Crystal	Symmetry	Theory	Modulus of rigidity (G) [GPa]	Elastic modulus (E) [GPa]
IrTa9S20	P-1	r2SCAN+rVV10	31	75
Sr3SbBO3	P63/mmc	r2SCAN+rVV10	40	98
La₂Ag₃Ga₅	P4̄m2, No. 115	PBEsol	41	105
InAl₃N₄	Cm, No. 8	r²SCAN	104	263
Hf₄C₃As	P6₃/mmc, No. 194	r²SCAN	151	366
V2Al	Fmmm	r²SCAN	72	180
NiGeO₃	R3̄, No. 148	r2SCAN+U+rVV10	108	278
BaPb₃Te₄	Cmmm, No. 65	r2SCAN+rVV10	22	56
Pr6Zn5	Immm	r²SCAN	23	59
Nb₃N₂	C2/m, No. 12	r²SCAN	74	205
Ti₅FeSb₂	I4/mcm, No. 140	r²SCAN	60	155
ZrPd₆Bi	P4/mmm, No. 123	r²SCAN	57	152
ZnZr6N4	Cmcm	r2SCAN+rVV10	112	282
TlCuHfS3	Cmcm	r2SCAN+rVV10	32	79
BaLaTe4	C2/m	r2SCAN+rVV10	19	48
Nb₃S₂	I4/mmm, No. 139	r2SCAN+rVV10	65	154